DFT results

amorphous SiO<sub>2</sub> with 4.1 OH/nm², HfCl4 adsorbed on a full inhibitor layer of 1,2,4-triazole (bound by triazole + OH* → C2H2N3* + H2O; 3.4 per nm²), 1.45 nm² periodic slab model by transition-state theory on ωB97M-V//r2SCAN+rVV10 (remark: not checked against measurements; one patch of a glass that a learned potential made; the slab has a lower form; with estimated vibrations) -> k<sub>B</sub> T² d ln k<sub>des</sub>/dT for molecular desorption at 250 °C 1.75 eV, base-10 logarithm of the rate constant for desorption of the intact molecule in s⁻¹ at 150 °C -2.9, base-10 logarithm of the rate constant for desorption of the intact molecule in s⁻¹ at 250 °C 1.1, base-10 logarithm of the rate constant for desorption of the intact molecule in s⁻¹ at 350 °C 3.8
adsorbed RuO<sub>3</sub> on Ru(0001) by rev-vdW-DF2 -> shortest ruthenium-ruthenium bond from adsorbate to surface 2.58 Å, shortest O–Ru bond length between adsorbate and surface 2.01 Å, d(Ru–O) in the adsorbate 1.81 Å
monoclinic HfO<sub>2</sub>, S<sub>O</sub>, threefold O site, neutral, S relaxed off the site by DFT-r2SCAN -> minimum sulfur–hafnium separation within the combined coordination environment of S and its starting site 2.36 Å, longitudinal spring constant between sulfur and its nearest hafnium atom among the neighbors of its relaxed and initial positions 12.1 eV/Å², d(S–Hf) for the 2nd closest Hf neighboring S or its starting site 2.36 Å, S–Hf bond-stretching force constant k (2nd closest Hf among the neighbours of S and of its original site) 11.2 eV/Å², S–Hf distance for the 3rd nearest Hf atom among the neighbors of S and of its initial site 2.53 Å, S–Hf stretching force constant for the 3rd nearest Hf among the neighbors of S and of its initial site 5.3 eV/Å²
a-InGaZnO (In:Ga:Zn = 1:2:1), O atom (of a hydroxyl; neighbours Ga at 1.81 Å (which has 4 O), In at 2.09 Å (5 O); H at 1.025 Å; 1.02 Å from the defect) at an O vacancy holding two H (charge +2; as one H on metal and a hydroxyl; the missing O was bonded to 1 Ga and 3 Zn; nearest metals Zn at 1.8 Å, Zn at 1.9 Å, Zn at 2.1 Å, Ga at 2.4 Å and In at 3.4 Å) by HSE06 on r2SCAN geometries (remark: such values missed their lab check; a learned potential made the glass) -> ¹⁷O quadrupole coupling constant (C_Q) 6.29 MHz, quadrupole asymmetry parameter η 0.26
Sr-site-substituted SrTiO<sub>3</sub> in the perovskite structure (3 Ba per 4 f.u.), lowest arrangement found, (110) film clamped to the lattice of SrRuO3, space group Pmm2, pseudocubic axes a ≤ b by PBEsol on r2SCAN+rVV10 geometries (remark: not checked against measurements; for one orientation of the dopants) -> mean Ti Born charge Z* parallel to a 6.41 e, mean Born charge of titanium in the b direction 6.41 e, mean Z*<sub>cc</sub>(Ti) 7.09 e, mean O Born charge Z* parallel to a -3.06 e, mean Born charge of oxygen in the b direction -3.06 e, mean Z*<sub>cc</sub>(O) -3.27 e
gaseous ZnEt(OtBu), name: (tert-butoxo)(ethyl)zinc by binary-encounter-Bethe (BEB) theory on Hartree-Fock orbitals with an ωB97M-V threshold (remark: not checked against measurements) -> electron-impact total ionization cross section (TICS) at 70 eV 20.0 Å², electron-impact total ionization cross section (TICS) at 100 eV 19.8 Å², electron-impact total ionization cross section (TICS) at 200 eV 16.3 Å², electron-impact total ionization cross section (TICS) at 500 eV 9.95 Å², electron-impact total ionization cross section (TICS) at 1000 eV 6.18 Å²
cubic Dy<sub>2</sub>O<sub>3</sub>, Li<sub>i</sub> by DFT-HSE06 (remark: a lower state may be missing; the carriers may be the host's own; the host's gap may be too narrow; this method missed its lab check; 4f levels left out) -> (+/0) charge transition level above the VBM 5.00 eV, (+/0) charge transition level below the CBM 0.48 eV
β-Si<sub>3</sub>N<sub>4</sub>, B<sub>Si</sub>-B<sub>Si</sub>, charge -1, spin 1/2, about Cs symmetry, nucleus: Si with 4 N at 1.73 to 1.81 Å, 1.81 Å from the atom with the most spin by DFT-HSE06 (remark: the isotropic part lacks core polarization) -> ²⁹Si A-tensor principal component of least magnitude 33.3 MHz, median-magnitude eigenvalue of A(²⁹Si) 34.7 MHz, silicon-29 hyperfine interaction along the principal axis of strongest coupling 35.6 MHz